{"compound": "PdBaP", "space_group": "P6₃/mmc", "method": "DFT-LDA", "E_f [eV per atom]": -0.99}
{"compound": "CuScCl4", "space_group": "I-4", "method": "PET-OMAD-S (machine-learned potential)", "single-crystal elastic constant C44 [GPa]": 7.14, "Poisson's ratio from the Hill-averaged bulk and shear moduli": 0.147, "longitudinal sound velocity vl (polycrystalline) [km/s]": 2.103, "vt (polycrystal) [km/s]": 1.353, "θD^el [K]": 148.3}
{"compound": "ordered Hf₀.₅Ti₀.₅Zn", "space_group": "Fm3̄m", "method": "DFT (PBEsol)", "remark": "doubtful", "bulk resistivity at room temperature [μΩ cm]": 24.5}
{"compound": "Cd₂SiS₄", "space_group": "I4̄2m", "method": "DFT-LDA", "volume [A^3/atom]": 23.1}
{"compound": "1T-HfSe₂", "space_group": "P3̄m1", "method": "r²SCAN+D3(BJ)", "volume [A^3/atom]": 25.1}
{"compound": "TaLuN₂O", "space_group": "Ima2", "method": "HSE06 hybrid DFT", "computed VBM–CBM gap [eV]": 1.96}
{"compound": "WSTe", "space_group": "R3m", "system": "-1% biaxial strain in the (0001) plane", "method": "HSE06+D3(BJ)", "computed smallest valence-to-conduction band gap at the same k-point [eV]": 2.145}
{"compound": "ordered Sr₂Sb₀.₅As₀.₅", "space_group": "Cmcm", "method": "DFT-LDA", "volume [A^3/atom]": 32.6}
{"compound": "ordered Si₁.₅Ge₀.₅C₃", "space_group": "Cm", "system": "(100) in-plane biaxial strain of +0.75%", "method": "HSE06 hybrid DFT", "computed smallest valence-to-conduction band gap at the same k-point [eV]": 1.943, "strain energy per atom [meV/atom]": 1.831, "average in-plane stress (tensile positive) [GPa]": 3.843}
{"compound": "CuK₅Sb₂", "space_group": "R3̄m", "method": "PET-OMat-S+D3(BJ) (machine-learned potential)", "volume [A^3/atom]": 34.4}
{"compound": "Sc₂S", "space_group": "P4/nmm", "method": "HSE06 hybrid DFT", "D(E) averaged from about 0.2 eV below to about 0.2 eV above EF [states/eV per atom]": 0.542}
{"compound": "SbNO", "space_group": "P3₂", "method": "HSE06 hybrid DFT", "computed VBM–CBM gap [eV]": 2.27}